Formula	System	Method	Remark	Result
Si0.5Ge0.5(100)-(2×1), with one H on each dimer atom	gain peak (mostly the antisymmetric C-H stretch of CH3 bonded to Si) in the infrared difference spectrum (after less before, reacting groups only, field normal to the surface, 20 cm-1 line width) of the step Si-H* + SiMe3(NMe2) → Si-SiMe3* + HNMe2, 1.2 nm² cell	r2SCAN+rVV10	not checked against measurements; this method's intensities are noisy on Si and Ge, and weak ones by twofold or more; one random arrangement of the alloy; the product may have lower forms	infrared intensity gained (per cell, as that of one line of the same height) 15 km/mol
otherwise clean Ge(001)-2×1 under −3.0% in-plane strain	reaction Cl* + H* → HCl(g) (recombinative desorption) at neighbouring atoms of two dimers in one row (Ge-Cl and Ge-H), 2.41 nm² cell	r2SCAN+rVV10	a state with two lone dangling bonds may have a lower, spin-polarized form	zero-point correction to the reaction energy (to the separated products) -0.05 eV